First-principles data

crystal, space group, case, functional, remark, result
SnSe, P6_3/mmc, -, r²SCAN, -, D(E) averaged from about 0.2 eV below to about 0.2 eV above EF 0.162 states/eV per atom; avg. Fermi velocity vF 5.834 10⁵ m/s; energy per atom referenced to the I4/mmm structure 59.14 meV/atom
GaTaO4, P1, -, SevenNet-l3i5 (machine-learned potential), -, bulk modulus B0 168 GPa
MgNi5, Cmmm, -, PBEsol+DMFT, -, largest long-lived d-shell local moment in the paramagnetic state 0.245 μ_B; instantaneous d-shell moment (maximum over sites) 1.006 μ_B; mass enhancement m*/m 2.089
ordered Hf0.2Ti0.8S2, P-3m1, -, DFT-LDA, doubtful: the gap is so narrow that the bands may be crossed or inverted, theoretical lowest direct bandgap 0.395 eV
Ni8Al2P, Immm, -1.2% uniaxial strain along [100], MACE-MPA-0 (machine-learned potential), -, V/N 11.5 A^3/atom
CaInAlSe4, I-4, -1% biaxial strain in the (100) plane, DFT-LDA, -, directionally averaged hole effective mass (harmonic mean) 1.124 m₀
As2SSe2, R-3m, +2.4% uniaxial strain along [11-20], r2SCAN+D3(BJ), -, strain energy per atom 4.257 meV/atom; axial stress under uniaxial loading (tensile positive) 2.580 GPa
P8Se11O, P1, -, rev-vdW-DF2, doubtful, electron effective mass m* 0.66 m₀